Computed values

Calculations on the wet-etch step in which aqueous H$_3$PO$_4$ breaks the Si-O bond of SiH$_2$(OH)-OSiH$_3$ (a cluster representing HSQ) (3 additional explicit water molecules, 1 M etchant, associative mechanism) with r2SCAN-D4/SMD//B3LYP-D4 (remark: this method missed its lab check) yield a largest free energy barrier at 25 °C measured from the reactants or any preceding minimum of 59.6 kJ mol⁻¹ and a log10(k$_{Eyring}$/s⁻¹) per bond at 25 °C with 1 mol/L etchant of 2.4.
With ωB97M-V/C-PCM//B3LYP-D4, we obtain for the aqueous Ge(SiH$_3$)(OH)$_2$-SiH$_3$ + HF$_2$⁻ reaction (Ge–Si cleavage, SiGe cluster model) (2 additional explicit water molecules, 1 M etchant, associative mechanism) (remark: this method missed its lab check; ωB97M-V's barriers for Ge and SiGe are far above those from measured etch rates) a largest free energy barrier at 25 °C measured from the reactants or any preceding minimum of 129.2 kJ mol⁻¹ and a log10(k$_{Eyring}$/s⁻¹) per bond at 25 °C with 1 mol/L etchant of -9.8.
Calculations on H$_3$O⁺-mediated acid hydrolysis of SiH$_3$-Br at the silicon–bromine bond in aqueous media (3 additional explicit water molecules, 1 M etchant, associative mechanism) with LC-ωPBE-D3(BJ)/SMD//B3LYP-D4 (remark: this method missed its lab check; rough, as its top isn't a saddle; probably too high, as the hydronium must stay beside the bond) yield a largest free energy barrier at 25 °C measured from the reactants or any preceding minimum of 55.8 kJ mol⁻¹ and a log10(k$_{Eyring}$/s⁻¹) per bond at 25 °C with 1 mol/L etchant of 3.0.
With LC-ωPBE-D3(BJ)/SMD//B3LYP-D4, we obtain for the aqueous cleavage of the B-O bond of B(OH)F-OSi(OH)3 (a cluster model of borosilicate glass) by OH⁻ (3 further explicit waters, etchant at 1 mol/L, an alternative to the lowest path found, associative path) (remark: this method missed its lab check) a largest free energy barrier at 25 °C measured from the reactants or any preceding minimum of 76.9 kJ mol⁻¹.
Calculations on the aqueous cleavage of the Si-Cl bond of SiCl2(OH)-Cl by F⁻ (3 further explicit waters, etchant at 1 mol/L, an alternative to the lowest path found, associative path) with r2SCAN-D4/SMD//B3LYP-D4 (remark: this method missed its lab check) yield a largest free energy barrier at 25 °C measured from the reactants or any preceding minimum of 44.2 kJ mol⁻¹.
With ωB97M-V/SMD//B3LYP-D4, we obtain for Ge-H bond cleavage in Ge(SiH$_3$)$_2$F-H (SiGe cluster model) by aqueous HF$_2$⁻ (3 additional explicit H₂O, etchant at 1 mol L⁻¹, alternative pathway (associative) rather than the lowest found) (remark: this method missed its lab check; rough, as a constrained structure stands in for a saddle; ωB97M-V's barriers for Ge and SiGe are far above those from measured etch rates) a largest free energy barrier at 25 °C measured from the reactants or any preceding minimum of 116.8 kJ mol⁻¹.
Calculations on AcOOH-mediated oxidation of the silicon model compound Si(SiH$_3$)$_2$F–SiH$_3$ at its Si–Si bond in water (multistep oxidation in 1 M etchant with 3 extra explicit solvent waters) with ωB97M-V/C-PCM//B3LYP-D4 (remark: this method missed its lab check) yield a largest free energy barrier at 25 °C measured from the reactants or any preceding minimum of 94.8 kJ mol⁻¹ and a log10(k$_{Eyring}$/s⁻¹) per bond at 25 °C with 1 mol/L etchant of -3.8.
Calculations on the aqueous cleavage of the Ge-O bond of Ge(OH)3-OSiH3 (a cluster model of SiGe's oxide) by H3PO4 (3 further explicit waters, etchant at 1 mol/L, associative path) with r2SCAN-D4/SMD//B3LYP-D4 (remark: this method missed its lab check) yield a largest free energy barrier at 25 °C measured from the reactants or any preceding minimum of 29.5 kJ mol⁻¹ and a log10(k$_{Eyring}$/s⁻¹) per bond at 25 °C with 1 mol/L etchant of 7.6.
With PBE0-D3(BJ)/SMD//B3LYP-D4, we obtain for aqueous-phase OH⁻ attack cleaving the Si–O linkage of a SiF$_3$-OAs(OH)$_2$ cluster representing arsenic-doped oxide (3 additional explicit H₂O, etchant at 1 mol L⁻¹, alternative pathway (associative) rather than the lowest found) (remark: this method missed its lab check) a largest free energy barrier at 25 °C measured from the reactants or any preceding minimum of 57.3 kJ mol⁻¹.
With r2SCAN-D4/SMD//B3LYP-D4, we obtain for acid attack by aqueous H$_3$O⁺ on the silicon nitride model cluster Si(OH)$_3$-NHSiH$_3$ with hydrolysis of its Si–N bond (3 additional explicit water molecules, 1 M etchant, associative mechanism) (remark: this method missed its lab check; ωB97M-V's Si-N barriers are far below those from measured etch rates) a largest free energy barrier at 25 °C measured from the reactants or any preceding minimum of 37.5 kJ mol⁻¹ and a log10(k$_{Eyring}$/s⁻¹) per bond at 25 °C with 1 mol/L etchant of 6.2.
Calculations on H$_3$PO$_4$-assisted hydrolysis of the Si–O bond in the SiO$_2$ cluster model Si(OH)$_2$F-OSiH$_3$ in aqueous solution (3 additional explicit water molecules, 1 M etchant, associative mechanism) with ωB97M-V/SMD//B3LYP-D4 (remark: this method missed its lab check) yield a largest free energy barrier at 25 °C measured from the reactants or any preceding minimum of 55.8 kJ mol⁻¹, a log10(k$_{Eyring}$/s⁻¹) per bond at 25 °C with 1 mol/L etchant of 3.0 and a log_10 of the second-order transition-state theory rate constant per bond in M⁻¹ s⁻¹ (25 °C, dilute limit) of 3.0.
With ωB97M-V/SMD//B3LYP-D4, we obtain for the aqueous cleavage of the Si-N bond of Si(NH2)3-NH2 (a cluster model of silicon nitride) by acid hydrolysis with H3O⁺ (3 further explicit waters, etchant at 1 mol/L, associative path) (remark: this method missed its lab check; ωB97M-V's Si-N barriers are far below those from measured etch rates) a largest free energy barrier at 25 °C measured from the reactants or any preceding minimum of 38.9 kJ mol⁻¹ and a log10(k$_{Eyring}$/s⁻¹) per bond at 25 °C with 1 mol/L etchant of 6.0.